Computed values

With optB88-vdW, we obtain for HfTa4C5 (space group C2/m) (sheared by +3% between the [010] and [001] axes) a density of states N(E) averaged over approximately EF ± 0.2 eV of 0.278 states/eV per atom. With r2SCAN, we obtain for NiAs-type PtBi (space group P63/mmc) a density of states N(E) averaged over approximately EF ± 0.2 eV of 0.448 states/eV per atom and a Fermi velocity averaged over the Fermi surface of 9.505 10⁵ m/s. With PBE, we obtain for Zn2GaSi (space group Fm-3m) (at a pressure of 4 GPa) (remark: doubtful: the k-mesh, or the interpolation on it, may be too coarse) a density of states N(E) averaged over approximately EF ± 0.2 eV of 0.412 states/eV per atom and a Fermi velocity averaged over the Fermi surface of 10.93 10⁵ m/s. With PBEsol, we obtain for PtPdSi2 (space group Pmn2_1) (uniaxial strain ε = +1% along [100]) a density of states N(E) averaged over approximately EF ± 0.2 eV of 0.244 states/eV per atom, an E_strained − E_unstrained of 0.482 meV/atom and a longitudinal stress in uniaxial tension (+) or compression (−) of 1.278 GPa.